Computed values

hexagonal InNTi2 [P63/mmc, hexagonal]
functional: LDA
density of states within about 0.2 eV of the Fermi level: 0.566 states/eV per atom

tetragonal FeGa2MnNi4 [P4/mmm, tetragonal], +1% uniaxial strain along [001]
functional: HISS
remark: doubtful: it relaxed to a cell whose proportions differ from the given one's by over 8%
density of states within about 0.2 eV of the Fermi level: 0.185 states/eV per atom
spin polarisation near the Fermi level: 28.95 %
largest spin moment on one atom: 4.195 μB
energy relative to the unstrained cell: 0.275 meV/atom
uniaxial stress, positive in tension: 1.181 GPa

1T-niobium diselenide, +2.4% uniaxial strain along [11-20]
functional: HSE06+D3(BJ)
density of states within about 0.2 eV of the Fermi level: 0.447 states/eV per atom
mean Fermi velocity: 6.044 10⁵ m/s
energy relative to the unstrained cell: 5.004 meV/atom
uniaxial stress, positive in tension: 3.274 GPa

MnFePt6Ni [Fmm2]
functional: HSE06
density of states within about 0.2 eV of the Fermi level: 0.313 states/eV per atom
spin polarisation near the Fermi level: -11.79 %
largest spin moment on one atom: 4.159 μB